At the r2SCAN+rVV10 level, orthorhombic C$_5$H$_8$FNO$_2$ (P2$_1$2$_1$2$_1$) shows an energy spacing of the two uppermost valence bands of 0.00 eV.
According to r²SCAN, monoclinic RuK$_2$Br$_2$F$_4$ (C2/m) has a formation enthalpy of -2.08 eV atom⁻¹.